First-principles data

Formula, Space group, Case, Functional, Remark, Result
Sr2PbH8, C2/m, -, MACE-MPA-0 (machine-learned potential), -, formation energy per atom -0.05 eV/atom
Sr2Fe4GeP3, Amm2, -, PET-OMat-S (machine-learned potential), -, bulk elastic modulus 73 GPa
La4O3, I4/mmm, "+1% (001) biaxial strain, out-of-plane dimension fixed", r2SCAN, -, average DOS within approximately ±0.2 eV of the Fermi level 0.681 states/eV per atom; strain-induced change in total energy 2.917 meV per atom; mean in-plane stress σ∥ (positive = tensile) 2.356 GPa
GaVS4, Pnc2, -, PET-OMAD-S (machine-learned potential), without LO-TO splitting, ω_max(Γ) 383 cm-1